rev-vdW-DF2 predicts that the reaction Ir(MeCp)* → Ir* + (MeCp)* on Ir(100) has a length of the breaking Ir-C bond in the transition state of 3.33 Å, a magnitude of the imaginary frequency at the transition state in the rigid-slab approximation of 54 1/cm, a net charge on the adsorbate at the saddle point (Bader partitioning) of -0.16 e and a ZPVE correction to the forward barrier height of -0.12 eV.